At the PET-MAD-S 1.6 (machine-learned potential) level, CdHg4MgS6 (space group Cm, monoclinic) shows a V/N of 25.5 A^3/atom. According to r2SCAN+rVV10+SOC, the (110) surface of AuCuSi (space group F-43m) (4.0 Å film) (remark: doubtful) has a N(E) within ~0.2 eV of EF of 0.433 states/eV per atom. At the r2SCAN+D3(BJ)-ATM+SOC level, B substituting for C (site 1 of 8) in Zr3NbSi4C8 (space group Pm) (1 in 16) (remark: doubtful: it includes the strain energy of another functional's geometry) shows a ΔE_sub of 0.91 eV. According to PBEsol, Cl replacing O (ClO) in OY3 (space group R-3c, rhombohedral) (1 of 8 replaced) has a N(E) within ~0.4 eV of EF of 1.069 states/eV per atom. At the HISS level, AuSbSn3 (space group P21/c, monoclinic) shows a N(E) within ~0.4 eV of EF of 0.347 states/eV per atom. According to PBEsol, a neutral Ti-on-Hg antisite in TiHg2Cd (space group P4/mmm) (32-atom cell) has a N(E) within ~0.4 eV of EF of 0.881 states/eV per atom, a total magnetic moment per cell of 0.000 μB, a maximum local spin moment of 0.000 μB and a spin polarization near the Fermi level of -1.87 %. According to optB88-vdW, a neutral missing Pt atom (VPt) in NPtScTi2 (space group I4/mcm, tetragonal) (30-site supercell, all Δμ = 0 relative to the elemental phases) (remark: doubtful: it includes the strain energy of another functional's geometry) has a formation energy of 4.34 eV. According to rSCAN, a freestanding sheet of GeInTe3 has a CBM depth below vacuum of 4.36 eV. According to HSE06, Na replacing Li (NaLi) in Li6O6U (space group R-3m, rhombohedral) (16.7% Na substitution) has a unit cell dimension c of 7.452 angstrom and a mean dopant-site bond length (CN = 4) of 2.246 angstrom. At the r2SCAN-L level, BaF6Si(1 1 0) surface (space group Fm-3m, cubic) (9.0 Å thick) shows a CBM depth below vacuum of 1.93 eV. According to HSEsol+SOC, the (110) surface of Ag2In3Sn2 (space group C2/m) (8.4 Å film) has a computed band gap of 0.00 eV. At the MACE-MPA-0 (machine-learned potential) level, double perovskite Ba2CdO6Te(1 1 0) surface (5.9 Å thick) shows an E_surf of 0.91 J/m².